DFT results

Mg2Pd9Au in P4/mmm / r²SCAN / minimum Mg–Pd interatomic distance: 2.77 angstrom / NN Pd–Pd separation: 2.77 angstrom / minimum Pd–Au interatomic distance: 2.78 angstrom
AuK2SbCl6 in P1 / r2SCAN+rVV10 / minimum Au–Cl interatomic distance: 2.28 angstrom / minimum Sb–Cl interatomic distance: 2.48 angstrom / minimum K–Cl interatomic distance: 3.07 angstrom
Pt2Fe in Cmcm / r2SCAN+SOC / magnetocrystalline anisotropy constant: 1.82 MJ/m³ / magnetocrystalline energy: 0.49 meV per magnetic atom / magnetocrystalline anisotropy field μ₀H_A: 4.3 T / magnetic hardness parameter κ: 1.42 / theoretical (BH)_max: 226 kJ/m³ / spin-only saturation magnetization μ₀M_s: 1.07 T
Cu3BaCs2F12 in C2/m / r²SCAN / heat of formation: -2.51 eV/atom
Cu4TmBa2O8 in Cmmm / r²SCAN / Ba 5d partial density of states at the Fermi level per eV per Ba atom: 0.012 / Tm 5d partial density of states at the Fermi level per eV per Tm atom: 0.005 / Cu 3d partial density of states at the Fermi level per eV per Cu atom: 0.25 / O 2p partial density of states at the Fermi level per eV per O atom: 0.13
Sc6AlAs2Se3 in C2/m / r²SCAN / ρλ along the worst axis: 30.9 ×10⁻¹⁶ Ω m²
La3Ru2Zn9 in Immm / r²SCAN / La 5d partial density of states at the Fermi level per eV per La atom: 1.08 / La 4f partial density of states at the Fermi level per eV per La atom: 0.12 / Ru 4d partial density of states at the Fermi level per eV per Ru atom: 0.91 / Zn 3d partial density of states at the Fermi level per eV per Zn atom: 0.015
PbO in Aem2 / r2SCAN+rVV10 / linear pressure coefficient of Eg: -67.7 meV/GPa / calculated hydrostatic deformation potential of the gap (dE_g/dlnV): 1.88 eV / calculated rate of change of the minimum vertical gap with the natural logarithm of volume: 2.81 eV / modulus of hydrostatic compression: 27.8 GPa; vs lab value: PbO (massicot, Pbcm): bulk modulus = 22.7 GPa (single crystal, isothermal, single-crystal XRD compression)
Sn2La4N in I4/mmm / r²SCAN / R at λ = 450 nm: 40 % / R at λ = 550 nm: 39 % / R at λ = 633 nm: 39 % / R at λ = 650 nm: 38 %
Ir2LaCa3 in C2/m / r²SCAN / hyperbolic bandwidth: 0.00 eV / mean imaginary dielectric constant ε₂ due to interband transitions at wavelengths of 800 to 2500 nm: 32
SrNiTiS3 in P21/m / r²SCAN / net spin moment: 0.00 μB per atom
PdCeCsS3 in P21/m / HSE06 / calculated bandgap: 0.00 eV